DFT results

Within rev-vdW-DF2 on r2SCAN+rVV10 geometries, isolated Al atom on defective free-standing ML GaS (one V_S, upper face) (remark: not checked against measurements; a lower state that displaces an atom of the sheet isn't counted) is found to have an energy barrier for passing through the monolayer from its lowest-energy site of 1.55 eV. Within vdW-DF2, HfCp2Cl2 adsorbed on bare TiN(100) (coverage 0.86 per nm², intact) (remark: the same calculation in r2SCAN+rVV10 missed its lab check) is found to have an adsorption energy (negative if bound) of -0.91 eV. Within r2SCAN + T-matrix and Boltzmann transport, yttrium replacing carbon (YC) in 4H-silicon carbide in P6_3mc (4H polytype, quasi-cubic (k) C site, charge +2, 1 unpaired electron, Y relaxed off the site, no free-carrier scattering, averaged over directions) (remark: this method missed its lab check on dopants that give free carriers; the defect's scattering is probably a little low; leaves out scattering by the defect's spin or reorientation) is found to have a κL at room temperature with 1 × 10¹⁷ defects/cm³ of 425 W/m-K, a phonon heat conductivity for 1 × 10¹⁸ defects per cubic centimetre at room temperature of 395 W/m-K, a lattice thermal conductivity κl (300 K, 1e19 defects/cm³) of 269 W/m-K and a lattice thermal conductivity (LTC) with 1 × 10^20 defects/cm^3 at room temperature of 112 W/m-K. the P21/c monoclinic phase of ZrO2 with Sr dopants at 3.12% of cation sites and charge-neutralizing O vacancies at 1.56% of sites (clamped to the polar phase's (111) plane at +3% biaxial strain, in its own lowest orientation, one quasi-random Zr31SrO63 cell) was studied in GGA-PBEsol (remark: not checked against measurements), where its energy relative to the polar o-phase (Pca2_1) film equals -44.4 meV per formula unit.